We ran r2SCAN on hexagonal Sc₂SiI (space group P6₃/mmc) and found that its rigidity modulus is 34 GPa and its elastic modulus is 83 GPa.